Computed values

Si(111), with one H on each top Si atom, etch step (*Si)SiHF2 + H2O(g) → *SiH + SiHF2(OH)(g) (H2O breaking the last Si-Si back bond), 1.15 nm² cell by r2SCAN+rVV10 (remark: not checked against measurements) -> initial-state adsorption energy Ead (negative for binding) -0.23 eV, overall reaction energy (isolated reactants to isolated products) -1.02 eV, relative energy of the adsorbed product state (separated reactants = 0) -1.18 eV, desorption energy of the gas-phase product 0.16 eV
(101)-oriented α-cristobalite SiO₂ with 4.9 single surface silanol groups per square nanometer, etch step (*O)3SiBr + H2O(g) → (*O)3Si(OH) + HBr(g) (H2O replacing Br), 1.63 nm² cell by RPBE//r2SCAN+rVV10 (remark: not checked against measurements) -> initial-state adsorption energy Ead (negative for binding) -0.30 eV, overall reaction energy (isolated reactants to isolated products) -0.22 eV, relative energy of the adsorbed product state (separated reactants = 0) -0.31 eV, desorption energy of the gas-phase product 0.09 eV